First-principles data

According to derived from diffusion Monte Carlo on cohesion (with LDA's fixed nodes) and from the RPA on formation and cohesion (on r2SCAN's orbitals), trirutile magnesium antimonate has a RPA underestimate of E_coh of 0.31 eV/atom. At the r2SCAN level, TaCo2B (#14) shows a computed band gap E_g of 0.00 eV. According to r2SCAN, Fe7Ni2 (#164) has a ΔH_f of -0.04 eV/atom. At the HSE06 level, CaTi(BO3)2 (R-3) shows a computed band gap E_g of 4.91 eV.